First-principles data

Task: estimate the B2GP-PLYP-D3(BJ)//ωB97X-D3(BJ) result for the gas-phase dissociative ionization e⁻ + Rh(allyl)(CO)3 → Rh(CO)3⁺ + allyl + 2 e⁻ (remark: not checked against measurements).
Answer: reaction threshold energy from thermochemistry at 0 K 10.27 eV

Task: estimate the r2SCAN+rVV10 result for the reaction N-H* + Si2Cl6 → N-Si(SiCl3)Cl2* + HCl (first ligand exchange; SiCl3 = trichlorosilyl) on β-Si3N4(0001) with 6.0 NH2 and 6.0 NH per nm² (1.50 nm² cell) (remark: not checked against measurements).
Answer: adsorption energy before reaction (negative if bound) -0.78 eV

Q: What does PBEsol ΔSCF on r2SCAN geometries give for F on O's site next to interstitial H in monoclinic HfO2 (P21/c) (charge -2, on the O site with 4 Hf at 2.14 to 2.25 Å, atom: O with 4 Hf at 2.10 to 2.33 Å and 1 F at 2.47 Å, 2.2 Å from the defect) (remark: such values missed their lab check)?
A: The ΔEB(O 1s) relative to the same site in the perfect lattice is -0.66 eV and the O 1s binding energy minus its site-averaged value in the defect-free lattice is -0.43 eV.

Q: What does HSE06 (partly with r2SCAN force constants) + T-matrix and Boltzmann transport give for Ge on Si's site in 4H-SiC (P63mc) (4H polytype, hexagonal (h) Si site, neutral, averaged over directions) (remark: the same calculation in r2SCAN missed its lab check)?
A: The critical defect concentration for a 10% drop in κL at 300 K is 5e+18 cm⁻³ and the critical defect concentration for a 50% drop in κL at 300 K is 1e+20 cm⁻³.

Task: estimate the r2SCAN+rVV10 result for P21/c monoclinic ZrO2 with 6.25% Y and 3.12% Ti cation-site substitution and 1.56% compensating O-site vacancies (zero stress, one Zr29Y2TiO63 special quasirandom structure (SQS)).
Answer: average clamped static dielectric constant 19.7, minimum principal value of the static relative permittivity tensor at fixed strain 16.8, intermediate principal low-frequency dielectric constant at constant strain, ionic plus electronic 20.3 and ε_max^S (static, largest principal value) 22.0

Q: What does HSE06 on r2SCAN geometries give for an O atom (bonded to 3 In and 1 Ga; 3.30 Å from the defect) at an O vacancy holding one H (charge +1; as H on metal; the missing O was bonded to 1 In, 1 Ga and 2 Zn; nearest metals Zn at 2.0 Å, Zn at 2.0 Å, In at 2.5 Å, Ga at 2.9 Å and Ga at 3.2 Å) in amorphous indium gallium zinc oxide with an atomic ratio of In:Ga:Zn = 3:1:2 (remark: such values missed their lab check; a learned potential made the glass)?
A: The NQCC C_Q for ¹⁷O is 3.41 MHz.

Task: estimate the r2SCAN+rVV10 result for the TiC/GaN/TiC stack in short circuit ((0001)-oriented wurtzite film, C-terminated (111) electrodes) (film: 8 cation layers, single domain, electrodes: rock-salt TiC strained to film) (remark: not checked against measurements).
Answer: bulk ⟨Δz⟩ (mean out-of-plane polar cation–anion offset) 0.64 Å

Task: estimate the HSE06 result for La substituting for Hf in ordered Hf0.5Zr0.5O2 (Pc) (polar orthorhombic phase, Hf and Zr in alternate (001) planes, charge +1, spin 1, about C1 symmetry, nucleus: O with 2 Hf at 2.14 to 2.20 Å, 1 Zr at 2.28 Å and 1 O at 2.31 Å, with the most spin) (remark: a lower, rearranged state exists; the defect's images may have set the spin's place).
Answer: ¹⁷O isotropic hyperfine coupling constant -28.1 MHz, uniaxial hyperfine constant b of the oxygen-17 nucleus (A∥ = a + 2b) -48.0 MHz, quadrupolar coupling constant χ of oxygen-17 -9.56 MHz, asymmetry of the EFG tensor 0.05, net unpaired spin inside the atomic Voronoi polyhedron 0.608 electrons and s contribution to the site's PAW-sphere spin magnetisation 0.011 electrons